We ran LDA on tetragonal Hg4CdSe5 in I-4 and found that its volume per atom is 27.5 A^3/atom.